Simulation summary

Compound  Case  Theory  Remark  Result
freestanding (001)-oriented HfO2 thin film 2 cation layers thick, cut from the ferroelectric orthorhombic Pca2_1 phase  polar axis c, with 2 × (O replaced by 2 F) on each face per 26 Å² cell, faces named by its polarization as cut  LDA on r2SCAN+rVV10 geometries  not checked against measurements; the film left that phase as it relaxed, and what it became depends on the search; rough, as the bare film leaves this phase  ΔE per O → 2 F exchange vs. the bare slab (HF in, H2O out, negative if favorable) -2.593 eV
freestanding (001)-oriented Hf0.5Zr0.5O2 thin film 6 cation layers thick, cut from the ferroelectric orthorhombic Pca2_1 phase  polar axis c, Hf and Zr in alternate planes, with 2 × (O replaced by 2 F) on each face per 26 Å² cell, faces named by its polarization as cut  r2SCAN on r2SCAN+rVV10 geometries  not checked against measurements; the film left that phase as it relaxed, and what it became depends on the search; rough, as the bare film leaves this phase  ΔE per O → 2 F exchange vs. the bare slab (HF in, H2O out, negative if favorable) -2.641 eV
freestanding (011)-oriented ZrO2 thin film 8 cation layers thick, cut from the ferroelectric orthorhombic Pca2_1 phase  polar axis c, 1×2 cell, with 1 × (O²⁻ added on the positive face and O²⁻ taken off on the negative face) per 76 Å² cell  r2SCAN on r2SCAN+rVV10 geometries  not checked against measurements; rough, as the bare film leaves this phase  ΔE per added surface charge pair vs. the bare slab (ΔE < 0 is favorable) 2.381 eV